Computed values

rhombohedral Br12CoSc7 [R-3], hafnium substituting for scandium (next to 5 Br and 1 Co), Hf doping level: 14.3% by r2SCAN → unit cell dimension a 13.95 angstrom, unit-cell parameter c 9.512 angstrom, average of the 6 shortest interatomic distances from the doping site 2.733 angstrom, relative change in mean atomic volume -1.110 %
monoclinic Ba4Br5Sb (110) [C2/m], 9.5 Å thick film by LDA → VBM depth below vacuum 4.35 eV